r²SCAN+rVV10 run on substrate-free Hf0.5Zr0.5O2 film with a thickness of 8 cation layers, cut parallel to the (011) plane of the polar Pca21 crystal, polar axis along c, alternating Hf and Zr planes, 2 H2O adsorbed on each surface and 1 H⁺ transferred from the positive to the negative surface per 37 Å² cell (remark: not checked against measurements) finished: mean cation Bader charge in cation layer 1 (counted from the polarization's positive face) = 2.64 e, mean cation Bader charge in cation layer 2 (counted from the polarization's positive face) = 2.67 e, mean cation Bader charge in cation layer 3 (counted from the polarization's positive face) = 2.67 e, mean cation Bader charge in cation layer 4 (counted from the polarization's positive face) = 2.67 e, mean cation Bader charge in cation layer 5 (counted from the polarization's positive face) = 2.67 e, mean cation Bader charge in cation layer 6 (counted from the polarization's positive face) = 2.67 e